First-principles data

According to r²SCAN, the Mo/MoO₂/Mo trilayer of bcc Mo(110) and approximately 10 Å of MoO₂ quenched from the melt (the lowest in energy of 3 small samples, listed from the bottom up, close-packed rows parallel) (remark: a learned potential made the glass; the film has reacted with the leads) has a mean net Bader charge on interlayer O of -1.12 e and a mean net Bader charge on interlayer Mo of 1.71 e.
At the r²SCAN level, the hcp Ru(10-10) / 6.9 O atoms per nm² / hcp Ru(10-10) junction (listed from the bottom up, close-packed rows parallel) (remark: an idealized interface) shows a mean net Bader charge on interlayer O of -0.90 e and a min. O-Ru interatomic distance, d_min of 1.96 angstrom.